DFT results

Q: What does LDA on r²SCAN+rVV10 geometries give for a free-standing (110) film of 4 cation layers cut from rutile (P42/mnm) SnO2 (in-plane lattice relaxed, with areas as cut, bare) (remark: not checked against measurements)?
A: The γ_surf (mean of both faces) is 1.32 J/m^2, the E − E_bulk(rutile, P42/mnm) is 441.3 meV per cation and the absolute vacuum-level difference between the two surfaces is 0.00 eV.

Q: What does binary-encounter-Bethe (BEB) theory on Hartree-Fock orbitals with an ωB97M-V threshold give for gaseous SiClI (name: chloroiodosilylene) (remark: not checked against measurements)?
A: The maximum total EI cross section is 11.7 Å² and the electron energy at the ionization cross section maximum is 58 eV.

Q: What does HSE06 give for As on Ba's site in tetragonal BaTiO3 [P4mm] (remark: the perfect host is probably unstable at 0 K; the carriers may be the host's own; a charge may not be stable; the host's gap is unsure)?
A: The ε(3+/2+) − Ev is 0.32 eV and the Ec − ε(3+/2+) is 3.05 eV.

Q: What does RPBE at r²SCAN's lattice give for a H interstitial in c-BN (charge +1, Cs symmetry, local vibrational mode: the 2nd highest of 2, a bend or wag of H across its bond to N)?
A: The wave number within the harmonic approximation is 1526 1/cm.

Q: What does HSE06 (partly with r²SCAN force constants) + T-matrix and Boltzmann transport give for a Mg-on-Ge substitution in zinc-blende GeSi (ordered configuration, charge state 0, spin S = 2/2) (remark: the same calculation in r2SCAN missed its lab check; leaves out scattering by the defect's spin or reorientation; the change in the bonds probably reaches beyond the atoms calculated; rough, as its electronic state depends on the k-points; the real, disordered material conducts heat much less well)?
A: The lattice contribution to the thermal conductivity at 300 K with 1 × 10¹⁷ defects per cm³ is 132 W/(m·K), the κph (T = 300 K, n_def = 1 × 10¹⁸ cm⁻³) is 127 W/(m·K), the lattice thermal conductivity at 300 K for a defect concentration of 1 × 10¹⁹ cm⁻³ is 97.6 W/(m·K), the κ_latt(300 K) at a defect concentration of 1×10²⁰ cm⁻³ is 45.2 W/(m·K) and the κph (T = 300 K, n_def = 1 × 10²¹ cm⁻³) is 14.9 W/(m·K).

Q: What does r²SCAN+rVV10 give for a gain peak (mostly the scissor of CH2 bonded to C and Si) in the infrared difference spectrum (after less before, reacting groups only, field normal to the surface, 20 cm-1 line width) of the step Si-H* + Si(nPr)Cl3 → Si-Si(nPr)Cl2* + HCl on Si(100)-(2×1) with the dangling bond of each dimer atom saturated by H (cell area 1.2 nm²) (remark: not checked against measurements; this method's intensities are noisy on Si and Ge, and weak ones by twofold or more; the product may have lower forms)?
A: The IR intensity gain per cell, expressed as a single line of equal peak height is 2.1 km/mol.

Q: What does transition-state theory on ωB97M-V//r²SCAN+rVV10 give for the reaction N-H* + Ti(NMe2)4 → N-Ti(NMe2)3* + HNMe2 (Ti(NMe2)4 = tetrakis(dimethylamido)titanium) at a full inhibitor layer of acetylacetone (enol) (bound by Hacac + NH2* → C5H7O2* + NH3; 3.4 per nm²), less one molecule per cell, on amorphous Si3N4 with 4.3 NH2 and 4.3 NH per nm² (1.16 nm² cell, gas at 10 Pa) (remark: not checked against measurements; a higher saddle may lie on the way; from a constrained structure, not a true saddle; its edge-sharing tetrahedra may be unusually reactive; one patch of a glass that a learned potential made; the slab has a lower form; with estimated vibrations)?
A: The log10 of the site-normalized net reaction rate in s⁻¹ at 150 °C, with competing channels neglected is -26.1, the log10 of the site-normalized net reaction rate in s⁻¹ at 250 °C, with competing channels neglected is -21.9 and the log10 of the site-normalized net reaction rate in s⁻¹ at 350 °C, with competing channels neglected is -19.0.

Task: estimate the RPBE//rev-vdW-DF2 result for C2H6 adsorbed on the Al/Ni-terminated NiAl(110) surface (remark: the same calculation in rev-vdW-DF2 missed its lab check).
Answer: binding energy to the surface (negative if bound) 0.10 eV and formation energy with CH4(g) and H2(g) as reference states 0.93 eV

Task: estimate the binary-encounter-Bethe (BEB) theory on Hartree-Fock orbitals with an ωB97M-V threshold result for gaseous Ge(iPr)Cl3 (name: trichloro(isopropyl)germane) (remark: not checked against measurements).
Answer: k_ion (Maxwellian electrons, kBT = 2 eV) 2.4e-16 m³/s, k_ion (Maxwellian electrons, kBT = 3 eV) 2.6e-15 m³/s, k_ion (Maxwellian electrons, kBT = 5 eV) 2.1e-14 m³/s and k_ion (Maxwellian electrons, kBT = 10 eV) 1.2e-13 m³/s

Q: What does detailed balance with unit sticking on optB88-vdW//rev-vdW-DF2 give for HN(CH3)2 adsorbed on Si-terminated NiSi2(111) (remark: the same calculation in rev-vdW-DF2 missed its lab check on binding energies)?
A: The desorption rate constant at 200 °C, log10(k/s⁻¹) is 5.5, the desorption rate constant at 300 °C, log10(k/s⁻¹) is 7.4 and the desorption rate constant at 400 °C, log10(k/s⁻¹) is 8.8.

Q: What does HSE06 give for an O self-interstitial in alpha-quartz SiO2 (charge +1, spin 1/2, about C1 symmetry, nucleus: Si with 4 O at 1.57 to 1.78 Å, 1.78 Å from the atom with the most spin) (remark: the isotropic part lacks core polarization)?
A: The A_iso(²⁹Si) is 11.8 MHz and the axial component b of the ²⁹Si hyperfine tensor (A∥ = a + 2b) is -0.73 MHz.

Task: estimate the harmonic transition-state theory on r²SCAN+rVV10//rev-vdW-DF2 result for CH3NH2* dissociation to CH3* + NH2* on NbSi2(10-12)-Si (remark: the same calculation in rev-vdW-DF2 missed its lab check on barriers; the surface itself rearranges).
Answer: log10 k_fwd (s⁻¹) at 200 °C -2.3, log10 k_fwd (s⁻¹) at 300 °C 0.6 and log10 k_fwd (s⁻¹) at 400 °C 2.7

Q: What does RPBE//rev-vdW-DF2 give for SiBr3CH3* → SiBr2CH3* + Br* on the Si-terminated tetragonal MoSi2(112) surface (remark: the reactant is unbound in this method, so this means little)?
A: The activation energy from the adsorbed reactant is 0.86 eV.

Q: What does RPBE//r²SCAN+rVV10 give for the reaction CH3* + H* → CH4(g) (recombinative desorption) at two bonded surface atoms (Ga-CH3 and N-H) on otherwise clean GaN(10-10) (1.32 nm² cell) (remark: r2SCAN+rVV10 missed its lab check on barriers)?
A: The Ea is 2.36 eV and the activation energy of the reverse reaction starting from the adsorbed products is 1.14 eV.

Q: What does HSE06 on r²SCAN geometries give for an O atom (bonded to 3 In and 1 Zn; 3.24 Å from the defect) at an O vacancy (charge 0; the missing O was bonded to 2 In and 2 Zn; nearest metals Zn at 1.7 Å, In at 1.8 Å, In at 2.0 Å, Zn at 2.4 Å and Zn at 3.1 Å) in amorphous InGaZnO_x (In/Ga/Zn molar ratio 5/1/6) (remark: such values missed their lab check; a learned potential made the glass)?
A: The ¹⁷O NMR quadrupolar coupling parameter C_Q is -2.47 MHz.

Q: What does optB88-vdW//r²SCAN+rVV10 give for the reaction InMe3 → InCH3* + CH3* + CH3* (in which further bonds part too; InMe3 = trimethylindium) on clean Mo(110) (1.12 nm² supercell) (remark: not checked against measurements; other bonds change too)?
A: The reaction energy with the products still adsorbed, referenced to the separated reactants is -3.86 eV.